Computed values

Q: What does HSE06+D3 give for BaAg2F12 (P-4m2, No. 115)?
A: The calculated band gap is 3.29 eV.